Crystal & Symmetry & Theory & Result \\
\hline
Co3 Cr1 O8 & Cc & r2SCAN+U & avg. Bader charge (Co) 1.68 e; avg. Bader charge (Cr) 2.09 e; avg. Bader charge (O) -0.89 e \\
Au3 Ba1 Ge1 & P4/nmm & r²SCAN & unscreened plasma energy of the conduction electrons 4.75 eV; unscreened plasma energy (minimum over polarisation directions) 4.21 eV; localized surface plasmon resonance quality factor −ε1/ε2 at 633 nm 0.13; solar energy absorption of an opaque layer 44 %; visible light transmittance of a 10 nm film 31 %; interband ε2 averaged over 800–2500 nm 18 \\
Cd2 Fe1 O6 Pu1 & R-3 & r2SCAN+U & shortest Fe–O bond length 2.03 Å; shortest Pu–O bond length 2.15 Å; shortest Cd–O bond length 2.19 Å \\
Mn1 Ru4 V5 & P4/mmm & r²SCAN & resistivity–mean free path product along the worst axis 15.1 ×10⁻¹⁶ Ω m²; spin polarization of the current 32 % \\